DFT results

## Ti3AlN (Cmcm), (130) surface
r2SCAN meta-GGA results
vacuum work function: 3.9 eV

## Y2Cu2Pb (P4/mbm)
r2SCAN meta-GGA results
V/N: 22 Å³ per atom

## InGa2AlO6 (C2/m), (100) surface
r²SCAN+rVV10 results
E_vac − E_VBM (semilocal DFT): 6.93 eV
semi-local DFT electron affinity (EA): 3.97 eV

## SrTeO4 (Pbcn)
DD-r²SCANH with spin-orbit coupling results
difference between the lowest direct and fundamental band gaps (E_dir − E_g) in DD-r2SCANH: 0.01 eV

## spinel CoCr2O4 (Fd-3m), transition: Curie
HSE06 fit to orders results
Curie–Weiss temperature Θ_CW from a spin-model fit to HSE06 energies of magnetic orders: -288 K
measured: Curie-Weiss temperature -650 K (spinel)

## Cd5TeSe4 (P3m1), calcium interstitial (Ca_i)
a hydrogen-like model (on r²SCAN+rVV10's band mass) results
remark: a hydrogen-like estimate
donor CTL below the CB minimum: 0.02 eV
depth of the defect's deepest level from the nearer band edge: 0.07 eV

## SiAsN3 (P2_1)
HSE06 hybrid DFT results
calculated E_g: 4.8 eV

## Ba2WO5 (Pnma)
r2SCAN meta-GGA results
net spin moment: 0.0 Bohr magnetons per atom